r²SCAN and r²SCAN+rVV10 predicts that caesium tetrabromocadmate in P21/c (remark: has imaginary modes) has a high-frequency dielectric constant ε_∞ of 2.88, an ionic part of the relative permittivity of 3.63, a real part of the refractive index of 1.70, a birefringence magnitude of 0.029, a reflectivity below the band gap of 0.067 and an optical polarizability of 25.3 Å³ per formula unit.
r²SCAN+U gives Mn3O2F4 in P42/mnm a manganese phonon band centre of 253 1/cm, an oxygen phonon band centre of 422 1/cm and a fluorine phonon band centre of 295 1/cm.